Simulation summary

PET-OMat-S (machine-learned potential) predicts that Si substituting for In in InBP2 (R3m) (1 in 7) has a substitution energy of -0.92 eV.
MS2 predicts that Si2CGe (P3m1, No. 156) (remark: doubtful: it includes the strain energy of another functional's geometry) has an energy of formation of 0.43 eV/atom.
HSE06@PBE gives InAlS3 (R3c, No. 161) a calculated band gap of 2.33 eV.
RPBE gives neutral interstitial C (C_i) in NiSi (nickel monosilicide) (Pmmn, No. 59) (32 atoms per supercell) a density of states within about 0.4 eV of the Fermi level of 0.313 states/eV per atom.
LDA gives neutral interstitial H (H_i) in C15 YRh2 (24 atoms per supercell) a density of states within about 0.4 eV of the Fermi level of 0.674 states/eV per atom.
r2SCAN predicts that H substituting for N (site 4 of 4) in Ti3Mo5N8 (Pmm2) (6.25% H) has a density of states within about 0.4 eV of the Fermi level of 0.344 states/eV per atom.
SCAN gives TaNbW2As8 (Cm) (remark: doubtful: it includes the strain energy of another functional's geometry) an energy of formation of -0.29 eV/atom.
LDA gives the (11-20) surface of BeZnO2 (P3m1, No. 156) (5.9 Å slab) an ionization energy of 6.51 eV.
r2SCAN+SOC predicts that Si substituting for Ge (Si_Ge) in LaCu2Ge2 (I4/mmm, No. 139) (with 25% silicon) has a density of states within about 0.4 eV of the Fermi level of 0.271 states/eV per atom.
GLLB-SC gives a sheet of In2SeS (P3m1) (1 layer) a calculated band gap of 3.00 eV.
r2SCAN gives Cs3RbF4 (Pm-3m, No. 221) a hole mass (harmonic mean over directions) of 1.883 m_e, a shear modulus (Hill average) of 11.18 GPa, a Young's modulus (Hill average) of 29.42 GPa, a highest zone-centre vibration of the computed cell of 152.5 cm⁻¹, an energy of mixing from RbF and CsF in the Fm-3m structure of 12.31 meV/atom and a Poisson's ratio (Hill average) of 0.315.
HSE06 gives Ge substituting for P (site 2 of 4) in B2Al3P4As (R3m) (1 in 16) a calculated widest gap near the Fermi level of 0.837 eV and a calculated gap between filled and empty levels of 0.000 eV.
PBE gives Pt3Ni5Si8 (Cm, No. 8) a density of states within about 0.4 eV of the Fermi level of 0.314 states/eV per atom.
HSE06@PBE predicts that a two-dimensional structure of SnO (tin monoxide) (Pmn21, No. 31) (thickness 1 layer) has an ionization energy of 6.03 eV. Experiment gives SnO (P4/nmm) an ionisation energy of 4.65 eV (film, p-type, measured in air, photoelectron spectroscopy in air).
SevenNet-l3i5 (machine-learned potential) gives the (1 0 0) surface of tetragonal strontium titanate (I4/mcm, No. 140) (8.3 Å slab) a surface energy of 0.98 J/m2.
PET-OMAD-S (machine-learned potential) gives SnC2Si9 (Cm) a shear modulus (Hill average) of 24.32 GPa, a Young's modulus (Hill average) of 67.36 GPa, a highest zone-centre vibration of the computed cell of 937.0 cm⁻¹, a Poisson's ratio (Hill average) of 0.385, a longitudinal speed of sound in a polycrystal of 6.291 km/s and a transverse speed of sound in a polycrystal of 2.721 km/s.
PBE+D3(BJ) gives AlIn2GaAs4 (P-42m, No. 111) a volume of 26.0 Å³/atom.
PBEsol gives the (11-20) surface of LiInTe2 (lithium indium telluride) (P3m1, No. 156) (9.0 Å slab) an ionization energy of 5.54 eV.
PET-OMAD-S (machine-learned potential) predicts that HfWO4 (Cmmm, No. 65) has a volume of 11.8 Å³/atom.
PBE predicts that a neutral In interstitial in In4GaAs5 (Cm) (30-atom cell, from the pure elements) (remark: doubtful) has a defect formation energy of 2.35 eV.
HSE06 gives a two-dimensional structure of BiI3-type vanadium(III) bromide (2L) a calculated band gap of 2.25 eV.
PBEsol predicts that InGaAl2Se2S4 (Pm) has a mean electron mass of 0.33 m_e.
PBE gives Sc8AlInN10 (P-1, No. 2) a mean distance from Al to its 6 nearest neighbours of 2.177 Å.
rev-vdW-DF2 gives a two-dimensional structure of 2H graphite (carbon) (2L) (remark: without LO-TO splitting) a top optical phonon of 1571 cm-1.
PBEsol predicts that the (0 1 0) surface of Nb2AsP (Imm2, No. 44) (5.1 Å slab) has a work function of 4.47 eV.
SevenNet-l3i5 (machine-learned potential) predicts that the (0 0 1) surface of HfMoN2O2 (C2/m, No. 12) (13.0 Å slab) has a surface energy of 0.61 J/m2.
optB86b-vdW gives ZrPtSi2 (Pmn21) a density of states within about 0.2 eV of the Fermi level of 0.284 states/eV per atom.
PET-OMat-S+D3(BJ) (machine-learned potential) predicts that Ge substituting for Ga (Ge_Ga) (site 4 of 4) in Ga2SeS (P3m1, No. 156) (1 out of 16) has a substitution energy of 1.28 eV.
SevenNet-l3i5+D3(BJ) (machine-learned potential) gives In4Al4AsP3Sb4 (R3m, No. 160) an energy of formation of -0.18 eV/atom.
rev-vdW-DF2 predicts that a neutral Mo monovacancy (V_Mo) (site 2 of 3) in PtMo3Se8 (Pmm2, No. 25) (relative to the pure elements, supercell of 24 atoms) (remark: doubtful: it includes the strain energy of another functional's geometry) has a defect formation energy of 2.30 eV.
SevenNet-0 (machine-learned potential) gives Sc3PO7 (R3m) a shear modulus (Hill average) of 28.45 GPa, a Young's modulus (Hill average) of 78.55 GPa, an elastic constant C11 of 123.6 GPa, an elastic constant C12 of 88.58 GPa, an elastic constant C13 of 101.7 GPa and an elastic constant C33 of 186.8 GPa.
PBE+D3(BJ) gives SnSeS (Imma, No. 74) an elastic Debye temperature of 249.8 K.